Within DFT-PBE, the Co1 Ni1 Si2 (001) surface (space group P2₁) (13.3 Å thin film) is found to have an electronic DOS in a window of about ±0.2 eV centered on the Fermi energy of 0.475 states/eV per atom.